Within r2SCAN+rVV10, the reaction Hf(NEtMe)4 → Hf(NEtMe)3* + NEtMe* (Hf(NEtMe)4 = tetrakis(ethylmethylamido)hafnium) on bare amorphous Al2O3 (1.11 nm² cell) (remark: an unconfirmed saddle; crowded by its periodic images; one patch of a glass that a learned potential made) is found to have a d_TS(Hf–O) of the bond formed in the reaction of 2.19 Å, a d_TS(N–Al) of the bond formed in the reaction of 1.87 Å, a d_TS(Hf–N) of the bond cleaved in the reaction of 4.04 Å and a minimum possible magnitude of the transition state's imaginary frequency of 87 1/cm.
Within PBEsol on r2SCAN+rVV10 geometries, a free-standing (010) film of 2 cation layers cut from non-polar orthorhombic (Pbcn) ZrO2 (indexed on a 5.0 × 5.6 × 5.2 Å cell, bare) (remark: not checked against measurements; the Pbcn crystal isn't quite a minimum; the film left that phase as it relaxed, and what it became depends on the search) is found to have a surface excess energy per unit area relative to the parent crystal, averaged over both sides of 1.145 J/m², an E_rel (reference: bulk monoclinic P21/c) of 1091.1 meV per cation and a magnitude of the vacuum-level step across the film of 0.00 eV.
Within a collision-limit estimate on PBE0-D3(BJ), the gas-phase reaction SiMeF3 → SiF3 + Me (remark: not checked against measurements) is found to have an upper-bound log10 k(p→∞) at 200 °C, with k in s⁻¹ of -27.2, an upper-bound log10 k(p→∞) at 300 °C, with k in s⁻¹ of -19.2 and an upper-bound log10 k(p→∞) at 400 °C, with k in s⁻¹ of -13.7.
Interstitial Ir in 4H-SiC (P63mc) (net spin 1 μB at charge +2 and 0 μB at charge +1, in a metastable form at charge +1) was studied in HSE06 + one-dimensional multiphonon theory (remark: one charge is never the lowest (negative U); a lower electronic state was found; such values missed their lab check badly, and real capture can be far faster), where its direct multiphonon hole capture cross-section at 300 K, charge state +1 equals 1.6e-20 cm², its direct multiphonon hole capture cross-section at 150 K, charge state +1 equals 9.3e-22 cm², its direct multiphonon hole capture cross-section at 450 K, charge state +1 equals 9.4e-20 cm², its hole capture coefficient C_p at 300 K by direct multiphonon capture, initial charge state +1 equals 1.5e-13 cm³/s and its E_a of the hole-capture cross-section σ_p(T) around 300 K (initial charge state q = +1) equals 0.11 eV.
C trapped at a vacancy of Si in SiTi (Pnma) (7 Ti and 2 Si around the carbon atom) was studied in PBEsol on rescaled r2SCAN geometries (remark: not checked against measurements), where its ZPE-uncorrected E_bind(C_i–vacancy) with attraction taken as positive equals 2.45 eV and its trapping energy of interstitial carbon at the vacancy (positive if trapping is favourable, including r2SCAN zero-point energy) equals 2.51 eV.
Within ωB97M-V/SMD//B3LYP-D4 with 12 explicit outer waters and a learned potential's vibrations, the aqueous conversion of [Ce(C3H3O4)(H2O)7]²⁺ (tricapped trigonal prismatic, doublet, ligand bound by 2 carboxyl O, protonated at carboxyl O) to [Ce(C3H3O4)(H2O)8]²⁺ (tricapped trigonal prismatic, doublet, ligand bound by 1 carboxyl O, protonated at carboxyl O) (balanced by liquid water; ligand, in any protonation state: malonate) (remark: not checked against measurements; unsure by about 10 kJ/mol) is found to have a ΔG°(25 °C) of 11.0 kJ/mol.
Within CCSD(T)//PBE0-D3(BJ), the gas-phase reaction Mo(NMe2)4 → Mo(NMe2)3 + NMe2 (remark: not checked against measurements) is found to have a bond dissociation enthalpy at 298 K of 302.1 kJ/mol.
An ordered monolayer of the alkyne C8H6 (R-C≡CH → RCC* + ½ H2, R = phenyl) on bare Cu(111) substrate (5.21 × 10¹⁴ molecules/cm², 2 per cell) was studied in optB88-vdW on rev-vdW-DF2 geometries (remark: this kind of calculation missed its lab check; such changes were mostly too negative; noisy by about 0.05 eV), where its coating-induced work function change equals -1.76 eV.
Within transition-state theory on optB88-vdW//r2SCAN+rVV10 (no better than guessing on published processes), the initial uptake of Mo(CO)6 after the inhibitor pivalic acid (100 Pa; a layer with a one-molecule gap in each cell wherever it stays) on bare Mo(110) vs. amorphous Si3N4, NH2 and NH densities 4.3 and 4.3 nm⁻² (precursor supplied at 10 Pa) (remark: r2SCAN+rVV10 missed its lab check on sticking probabilities; first steps on ideal surfaces, not a film's selectivity; one patch of a glass that a learned potential made; the slab has a lower form; this approach missed its lab check on selectivity; uptake on Mo(110) is rough) is found to have a log10[uptake rate on Mo(110) / uptake rate on Si3N4] at 150 °C of 12.0, a log10[uptake rate on Mo(110) / uptake rate on Si3N4] at 250 °C of 10.5 and a log10[uptake rate on Mo(110) / uptake rate on Si3N4] at 350 °C of 9.4.
Within scalar-relativistic r2SCAN, an isolated pair of neutral Y and Xe atoms (lowest electronic state found, the interaction energy over the bare nuclei's repulsion) (remark: not checked against measurements) is found to have a screening function of the repulsive pair potential at 3.75 Å of 2.65e-06.
Li in an interstitial position (Li_i) in alpha-GeTe (optimal growth conditions for doping, Li at -1.77 eV on a chemical-potential scale where the pure element is 0) was studied in r2SCAN+rVV10 with HSE06 band edges (remark: a lower state may be missing; not checked against measurements), where its E_f(q = +1, E_F = E_VBM) equals 0.95 eV, its E_f(q = -1, E_F = E_VBM) equals 2.51 eV and its defect formation enthalpy with the Fermi energy at midgap equals 1.31 eV.
Within HSE06, near-interfacial Si-site C in the SiO2/4H-SiC(1-100) system (distance to interface 1: 2.0 Å, within 4H-SiC, site coordination: 4 C) (remark: one site in one model) is found to have a net spin magnetic moment in charge state -1 of 1 Bohr magnetons, a closest-neighbor bond length of the C atom, to another C, charge state -1 of 1.554 Å, a partial charge of the carbon atom from intrinsic atomic orbitals, charge state -1 of -0.01 e and a largest Hirshfeld atomic magnetic moment, on C, in charge state -1 of 0.47 Bohr magnetons.
an extra Ca atom in amorphous SiOₓ with x = 1.5 (Fermi level at mid-gap) was studied in DD-PBE0 on r2SCAN geometries (remark: not checked against measurements; the glass is a bond-switching model), where its lowest-energy charge state equals 2 e.
Within ωB97M(2) with measured sublimation enthalpies and rev-vdW-DF2's formation energy of the solid, the reaction TiCpCl3(g) + 3/2 [AlCl3]2(g) + 9/2 H2(g) → TiAl(s) + AlCp(g) + AlCl3(g) + 9 HCl(g) (remark: the same calculation in ωB97M-V missed its lab check) is found to have a reaction enthalpy at 298 K of 12.44 eV.
Within harmonic transition-state theory on RPBE//rev-vdW-DF2, the surface reaction CH3CH2OH_ads → CH2CH2OH_ads + H_ads on Ir(111) with 11.6 × 10¹⁴ cm⁻² of preadsorbed F (1.03 nm² surface supercell) is found to have a log10(k_f/s⁻¹) at 200 °C of 5.4, a log10(k_f/s⁻¹) at 300 °C of 6.6, a log10(k_f/s⁻¹) at 400 °C of 7.5 and a log10 of the reverse reaction rate per site in s⁻¹ at unit coverages and 300 °C of 8.2.
A Ti-on-Al substitution (Ti_Al) in 2H-AlN (charge state +1) was studied in HSE06, where its distance between Ti and its 3 nearest N neighbours equals 1.91 Å, its k_stretch(Ti–N) for the 3 nearest N atoms equals 13.4 eV/Å², its distance between Ti and its 4th closest N neighbour equals 1.92 Å and its bond-stretching force constant k between Ti and its 4th closest N atom equals 11.6 eV/Å².
Within harmonic transition-state theory on RPBE//rev-vdW-DF2, the reaction CH2* → CH* + H* on Si-terminated ZrSi2(021) (axes c < a < b) is found to have a log10(k_f/s⁻¹) at 200 °C of 4.7, a log10(k_f/s⁻¹) at 300 °C of 6.1, a log10(k_f/s⁻¹) at 400 °C of 7.1 and a log10 of the reverse reaction rate per site in s⁻¹ at unit coverages and 300 °C of 3.0.
H2O2 on an otherwise clean W(110) surface (coverage 0.88 per nm², reacted: split into 2 × OH (on W), 1 O-O bond opened) was studied in vdW-DF2 (remark: the same calculation in r2SCAN+rVV10 missed its lab check; other products may be lower), where its E_ads for reactive adsorption from the gas phase (negative if exothermic) equals -5.72 eV.
The reaction MoO2Cl2 → MoO2Cl* + Cl* at a full inhibitor layer of 3-hexyne (bound by hexyne → C6H9* + ½ H2; 3.0 per nm²), less one molecule per cell, on clean platinum (111) surface (10 Pa gas pressure, 1.67 nm² cell) was studied in transition-state theory on optB88-vdW//r2SCAN+rVV10 (remark: not checked against measurements; from a constrained structure, not a true saddle; the product can fall back, so it assumes a further step that takes 1 s; with estimated vibrations), where its log10(net TOF / s⁻¹) at 250 °C, without competing reactions equals -2.2, its log10(net TOF / s⁻¹) at 400 °C, without competing reactions equals -4.6 and its log10(net TOF / s⁻¹) at 550 °C, without competing reactions equals -6.1.
Ni/Si-terminated NiSi(111) with an adlayer of N atoms (1.16 nm² surface supercell) was studied in rev-vdW-DF2 (remark: the surface itself rearranges; lies above a mixture of thinner and denser layers in rev-vdW-DF2), where its work function for an areal density of 8.6 adsorbates per nm² equals 5.05 eV, its Δq_Bader per adsorbate (mean, negative for electron gain) at 8.6 nm⁻² equals -2.06 e, its work function for an areal density of 12.1 adsorbates per nm² equals 5.22 eV and its Δq_Bader per adsorbate (mean, negative for electron gain) at 12.1 nm⁻² equals -2.07 e.
Within r2SCAN+rVV10, a freestanding (111)-oriented monoclinic Hf0.5Zr0.5O2 (P21/c) thin film with a thickness of 5 cation layers (alternately stacked Hf and Zr planes, NH replacing O at a coverage of 2 per 49 Å² cell on each face) (remark: not checked against measurements) is found to have an average bond length of 4-fold coordinated surface N of 2.14 Å, an average Bader charge on surface N atoms bonded to 4 cations of -1.70 e, a mean d(M–NH2) for surface NH2 bonded to 2 cations of 2.31 Å, an average q_Bader of surface NH2 bound to 2 cations of -0.64 e, an average bond length of 2-fold coordinated surface O of 2.01 Å and an average Bader charge on surface O atoms bonded to 2 cations of -1.29 e.
near-interfacial V_O defect containing 2 added H atoms, a-Al2O3 on a-InGaZnO4 (2.0 Å into the a-Al2O3 from interface 1) was studied in TASK (remark: one site in one model; the passivant doesn't stay bonded at the defect; includes a wider rearrangement of the stack; an unsure charge correction; its depth differs with its charge; the same calculation in HSE06 missed its lab check), where its defect level (+4/+2) above E_V of a-InGaZnO4 equals 1.72 eV.
a zero-bias MIM junction of FE Hf0.5Zr0.5O2(111) (Pca2_1) with Ru(0001) on both sides (6 cation planes thick, ordered alloy, hcp Ru strained to fit the film, abrupt single-domain model, polarization counted from cubic fluorite, polarized from bottom to top, with one added H atom in the top electrode, one per 45 Å², neutral cell) was studied in r2SCAN+rVV10 (remark: not checked against measurements), where its distance from the added H to the nearest Ru (after relaxation) equals 1.84 Å.
gaseous SeMe (name: methylselenium) was studied in ωB97M-V//ωB97X-D3(BJ) (remark: not checked against measurements), where its vertical IP equals 8.87 eV, its AIE equals 8.85 eV, its vertical electron affinity (VEA) equals 1.63 eV, its EA (adiabatic) equals 1.65 eV and its vertical photodetachment energy of the anion equals 1.70 eV.